Calculated properties

crystal & space group & method & remark & top optical phonon [cm-1] \\
\hline
SnTeSe & C2/m & r²SCAN+rVV10 & without LO-TO splitting & 219 \\